Calculated properties

Within RPBE//rev-vdW-DF2, the reaction Rh(CH2CHCH2)(CO)2* → Rh(CO)2* + CH2CHCH2* on Rh(100) (remark: this method puts whole depositions too far uphill) is found to have a reaction energy (each species adsorbed separately) of -0.48 eV.
The reaction SiH4 → SiH3* + H* (dissociative adsorption) on clean Pd(111) (in-plane supercell area 1.05 nm²) was studied in r2SCAN+rVV10 (remark: not checked against measurements; r2SCAN+rVV10's magnetism here may be an artefact), where its reaction energy (from the separated reactants to the product) equals -2.58 eV and its reaction energy (from the separated reactants to the product, at the best site found) equals -2.66 eV.
the reaction HI* → H* + I* on Mo(110) precovered with 6.2 Br per nm² (1.12 nm² cell) was studied in optB88-vdW//rev-vdW-DF2 (remark: not checked against measurements), where its reaction energy (each species adsorbed separately) equals -2.18 eV.
the reaction SiH2SiH2* → 2 SiH2* on Si/Ti-terminated Ti5Si3(0001) was studied in r2SCAN+rVV10//rev-vdW-DF2 (remark: not checked against measurements; run without spin, with rev-vdW-DF2's change with spin added; the program warned about an electronic state), where its reaction energy (each species adsorbed separately) equals -0.52 eV.
The reaction Ge-O + NH3 → Ge-NH2 + H-O of one molecule with one Ge-O bond in a-GeO2 (single 1.77 Å bond picked for low TS energy, attacked Ge 4-fold coordinated by O, leaving O 2-fold coordinated by Ge, bond angle at that O 114°) was studied in PBE0-D3(BJ) on r2SCAN+rVV10 geometries (remark: the same calculation in r2SCAN+rVV10 missed its lab check on reaction energies; a learned potential made the glass), where its reaction energy (from the free gas and the empty glass, negative if favourable) equals -0.65 eV.
the reaction Sc(N(CH3)2)3* → Sc(N(CH3)2)2* + N(CH3)2* on Sc/Si-terminated ScSi(010) (axes c < a < b) was studied in RPBE//rev-vdW-DF2 (remark: this method puts whole depositions too far uphill), where its reaction energy (each species adsorbed separately) equals 0.58 eV.
The reaction Ge-S + H2S → Ge-SH + H-S of one molecule with one Ge-S bond in amorphous GeS2 (at one 2.42 Å bond picked for a low product, with the attacked Ge bonded to 2 S, and the leaving S to 2 Ge at an angle of 89° to the bond) was studied in r2SCAN on r2SCAN+rVV10 geometries (remark: the same calculation in r2SCAN+rVV10 missed its lab check on reaction energies; a learned potential made the glass; other bonds change too; the search may have missed a lower form), where its reaction energy (from the free gas and the empty glass, negative if favourable) equals 0.13 eV.
the reaction cyclo[C(CH2CH3)(Si)CHCHCHCH]* → (EtCp)* + Si* on Co/Si-terminated CoSi2(110) was studied in r2SCAN+rVV10//rev-vdW-DF2 (remark: not checked against measurements), where its reaction energy (each species adsorbed separately) equals -0.10 eV.
Within rev-vdW-DF2, Ni(N,N,N',N'-tetramethylethylenediamine)Cl2* + B* → Ni(N,N,N',N'-tetramethylethylenediamine)Cl* + BCl* on Ni(111) (tmeda: tetramethylethylenediamine) (remark: this method puts whole depositions too far uphill) is found to have a reaction energy (each species adsorbed separately) of -1.59 eV.
the surface reaction CH2NH_ads → CH2_ads + NH_ads on Ni2Al3(10-11), Al termination was studied in optB88-vdW//rev-vdW-DF2 (remark: not checked against measurements), where its reaction energy (each species adsorbed separately) equals -0.88 eV.
Within r2SCAN+rVV10//rev-vdW-DF2, the OH* → H* + O* step on Si-terminated Mo3Si(110) carrying a preadsorbed silicon density of 17.7 per nm² (slab cell with a surface area of 1.35 nm²) (remark: not checked against measurements; the surface itself rearranges; the layer rearranges into a lower form than its reference; the search may have missed a lower arrangement of the layer) is found to have a reaction energy (each species adsorbed separately) of -0.86 eV.
Within HSE06-D3(BJ)//r2SCAN+rVV10, the reaction W(CO)6 → W(CO)5* + CO (neutral ligand's displacement) on hydroxylated monoclinic HfO2(-111), with 2.3 terminal OH and 2.3 bridging OH per nm² (1.31 nm² cell) (remark: not checked against measurements) is found to have a reaction energy (from the separated reactants to the separated products) of -0.11 eV, a reaction energy (from the separated reactants to the adsorbed products, before desorption) of -0.48 eV and a desorption energy of the gaseous product of 0.37 eV.
Within r2SCAN+rVV10//rev-vdW-DF2, the reaction HCO* → CH* + O* on Ir(100) (remark: not checked against measurements) is found to have a reaction energy (each species adsorbed separately) of -0.32 eV.
Within rev-vdW-DF2//r2SCAN+rVV10, the reaction Al(CH3)3(g) → Al(CH3)2* + CH3* (dissociative adsorption; Al(CH3)2 goes to the N rest atom and CH3 to the Al adatom) at an adatom and the nearest rest atom (bare Al and bare N) on clean AlN(000-1) surface with aluminum adatoms in a (2×2) arrangement (in-plane supercell area 1.00 nm²) (remark: not checked against measurements; other bonds change too) is found to have a reaction energy (from the separated reactants to the product) of -5.12 eV.
Within HSE06-D3(BJ)//r2SCAN+rVV10, the reaction N-Si(SiCl3)Cl2* + NH2 → N-Si(SiCl3)Cl(NH2)* + Cl (ligand's substitution by a radical; following N-H* + Si2Cl6 → N-Si(SiCl3)Cl2* + HCl; the grafted Si is bonded to one NH of the surface; SiCl3 = trichlorosilyl) on (0001) face of β-Si3N4 bearing 6.0 NH2 and 6.0 NH per 100 Å² (A_cell = 1.50 nm²) (remark: not checked against measurements; a state is metallic, and so sensitive to the k-mesh; its electronic state is in doubt) is found to have a reaction energy (from the separated reactants to the adsorbed products, before desorption) of -0.75 eV and a desorption energy of the gaseous product of 0.80 eV.
Within rev-vdW-DF2//r2SCAN+rVV10, the reaction O-AlEt2* + OH → O-AlEt(OH)* + Et (ligand's substitution by a radical; following O-H* + AlEt3 → O-AlEt2* + C2H6; the grafted Al is bonded to one O and one OH of the surface) on α-cristobalite SiO2(101) with 4.9 single silanols per nm² (1.63 nm² cell) (remark: not checked against measurements) is found to have a reaction energy (from the separated reactants to the separated products) of -2.52 eV, a reaction energy (from the separated reactants to the separated products, at the best site found) of -2.75 eV, a reaction energy (from the separated reactants to the adsorbed products, before desorption) of -2.81 eV and a desorption energy of the gaseous product of 0.29 eV.
the reaction acac* → CH3C(CH)O* + CH3CO* on Al/Ru-terminated RuAl(110) (acac: acetylacetonate) was studied in r2SCAN+rVV10//rev-vdW-DF2 (remark: not checked against measurements; the slab's lower magnetic state isn't used), where its reaction energy (each species adsorbed separately) equals -0.51 eV.
Mo(N(CH3)2)4(NH3)(ads) → Mo(N(CH3)2)4(ads) + NH3(ads) on the Mo/N-terminated β-Mo2N(001) surface was studied in rev-vdW-DF2 (remark: this method puts whole depositions too far uphill; the program warned about an electronic state), where its reaction energy (each species adsorbed separately) equals -0.96 eV.
Within optB88-vdW//rev-vdW-DF2, the reaction Hf(CH3O)(MeCp)2(CH3)(NH)* + H* → Hf(CH3O)(MeCp)2(NH)* + CH4* on Hf/N-terminated HfN(100) (remark: this method puts whole depositions too far uphill) is found to have a reaction energy (each species adsorbed separately) of -0.63 eV.
the reaction HCOOH* → CHOH* + O* on Ru(0001) precovered with 1.3 DMBD per nm² (1.59 nm² cell, dmbd: 2,3-dimethylbutadiene) was studied in RPBE//rev-vdW-DF2 (remark: not checked against measurements; an adsorbed state may be short-lived), where its reaction energy (each species adsorbed separately) equals -0.17 eV.
Within r2SCAN+rVV10//rev-vdW-DF2, the reaction Zr(CH3)2Cp2* → Zr(CH3)Cp2* + CH3* on Si-terminated ZrSi2(021) (axes c < a < b) (remark: this method puts whole depositions too far uphill) is found to have a reaction energy (each species adsorbed separately) of -1.30 eV.
Within PBE0-D3(BJ) on r2SCAN+rVV10 geometries, the reaction Hf-O + H2 → Hf-H + H-O of one molecule with one Hf-O bond in a-La2Hf2O7 (at one 2.15 Å bond picked for a low transition state and for a low product, with the attacked Hf bonded to 6 O, and the leaving O to 2 Hf and 2 La at angles of 90°, 123° and 126° to the bond) (remark: the same calculation in r2SCAN+rVV10 missed its lab check on reaction energies; a learned potential made the glass; other bonds change too; the search is unsure in glasses with a metal; the energy may include a settling of the glass) is found to have a reaction energy (from the free gas and the empty glass, negative if favourable) of -0.19 eV.
Within r2SCAN on r2SCAN+rVV10 geometries, the reaction Si-O + H2S → Si-SH + H-O of one molecule with one Si-O bond in low-k organosilicate glass (SiCOH) with a 1:1 CH3:Si ratio (Si22C22O33H66 supercell) (a single typical 1.61 Å bond between the attacked Si (bound to 3 O, 1 C) and the leaving O (bound to 2 Si, bond angle 149°)) (remark: the same calculation in r2SCAN+rVV10 missed its lab check on reaction energies; the glass is a bond-switching model) is found to have a reaction energy (from the free gas and the empty glass, negative if favourable) of 1.28 eV.
The reaction Si-F + H2S → Si-SH + HF of one molecule with one Si-F bond in fluorosilicate glass (SiOF) with 7 atomic percent fluorine (model composition Si36F8O68) (at one 1.58 Å bond picked for a low transition state and for a low product, with the attacked Si bonded to 1 F and 3 O, and the leaving F to 1 Si) was studied in r2SCAN on r2SCAN+rVV10 geometries (remark: the same calculation in r2SCAN+rVV10 missed its lab check on reaction energies; the glass is a bond-switching model), where its reaction energy (from the free gas and the empty glass, with the by-product removed to the gas, negative if favourable) equals 0.94 eV.